We ran r²SCAN on Co2Pt3Cd (P4/mmm) and found that its cell volume per atom is 14.5 Å^3/atom.
We ran HSE06 on Mg₉Te₂Se₅S₂ (Pmn2₁) and found that its calculated minimum direct band gap is 2.32 eV and its calculated band-gap energy (incl. SOC) is 2.21 eV.